Calculated properties

formula; space group; measured; method; result
orthorhombic PrNiC₂; Amm2; -; r2SCAN meta-GGA; "mass per unit volume 6.87 g/cc; E_hull (compound itself excluded from the hull) -60 meV/atom; N(E_F) 0.41 per eV per atom"
tetragonal CaO₂; I4/mmm; density = 3.23 g/cm³; r2SCAN+rVV10; "mass per unit volume 3.39 g/cc; E_hull (compound itself excluded from the hull) 76 meV/atom; crystal binding energy relative to isolated atoms 4.79 eV/atom"
tetragonal Ta₄ON₄; I4/m; -; r2SCAN meta-GGA; "mass per unit volume 13.23 g/cc; E_hull (compound itself excluded from the hull) 225 meV/atom; crystal binding energy relative to isolated atoms 7.39 eV/atom; N(E_F) 0.37 per eV per atom"
Ni2In-type MnCoSi; P6₃/mmc; -; r2SCAN meta-GGA; "mass per unit volume 6.77 g/cc; E_hull (compound itself excluded from the hull) 90 meV/atom; crystal binding energy relative to isolated atoms 4.58 eV/atom; N(E_F) 0.41 per eV per atom"
orthorhombic Al₂CO; Pmc2₁; Al2CO (wurtzite, P63mc): density = 3.09 g/cm³ (X-ray density); r2SCAN meta-GGA; "mass per unit volume 3.07 g/cc; E_hull (compound itself excluded from the hull) 74 meV/atom; crystal binding energy relative to isolated atoms 5.84 eV/atom"
triclinic Zn₈(NH₂)₈ClF₇; P1; -; r2SCAN meta-GGA; "mass per unit volume 2.70 g/cc; E_hull (compound itself excluded from the hull) 25 meV/atom; crystal binding energy relative to isolated atoms 3.35 eV/atom"
LiZr2Rh2AgSn2; R3m; -; r2SCAN+rVV10; "mass per unit volume 8.89 g/cc; crystal binding energy relative to isolated atoms 5.07 eV/atom"
hexagonal HfCl₂; P6₃/mmc; -; r2SCAN+D4; "mass per unit volume 6.52 g/cc; E_hull (compound itself excluded from the hull) 26 meV/atom"